| formula | case | theory | result |
|---|---|---|---|
| Cl* on Co(0001) with 1 ML H* in fcc hollows | coverage 1.19 per nm² | r²SCAN+rVV10 | shortest bond from adsorbate Cl to surface Co 2.40 Å |
| SiCl3F adsorbed on the Co/Si termination of CoSi(100) | - | rev-vdW-DF2 | shortest Cl–Co bond length between adsorbate and surface 2.44 Å; F-Si bond length of the adsorbed species 1.59 Å; d_max(Si-Cl) within the adsorbate 2.07 Å |